First-principles data

compound & symmetry & theory & electron effective mass [electron masses] \\
\hline
CuMn$_{2}$InS$_{4}$ & I-42m & r2SCAN+rVV10 & 0.35 \\